First-principles data

| Formula | Space group | Case | Method | Remark | Direction-averaged hole mass m_h (harmonic mean) [mₑ] |
|---|---|---|---|---|---|
| CSi₃O₈ | P3m1, no. 156 | - | DFT-LDA | doubtful | 1.358 |
| Mo₂SeS₃ | - | 2D form | GLLB-SC | - | 0.566 |
| AlBN2 | P3m1 | - | GLLB-SC | - | 0.966 |
| HfZr₂TiO₈ | C222, no. 21 | biaxial ε_∥ = -2%, (001) plane | mBJ | doubtful | 3.140 |
| Pb₂TiSiO₆ | P4/mmm, no. 123 | - | DFT (PBE) | - | 0.432 |
| gamma-lithium aluminate | - | biaxial ε_∥ = +1.6%, (001) plane | r2SCAN meta-GGA | - | 2.616 |
| Pb₃Hg₃S₃TeSe₂ | P31m, no. 157 | - | DFT (PBEsol) | - | 0.590 |
| MgZnW₂O₈ | P2, no. 3 | biaxial ε_∥ = +2%, (001) plane | DFT (PBEsol) | - | 2.401 |